Computed values

At the LAK on r2SCAN geometries level, an O atom (bonded to 4 Ga; to 3 Ga without the defect; 3.56 Å from the defect) at an O vacancy holding two H (charge +2; as one H on metal and a hydroxyl; the missing O was bonded to 3 Ga; nearest metals Ga at 1.8 Å, Ga at 1.8 Å, Ga at 2.6 Å, Ga at 3.1 Å and Ga at 3.5 Å) in amorphous Ga<sub>2</sub>O<sub>3</sub> (a-Ga<sub>2</sub>O<sub>3</sub>) (remark: such values missed their lab check; a learned potential made the glass; the sign means little, as η is near 1) shows a ¹⁷O C_Q of 2.34 MHz.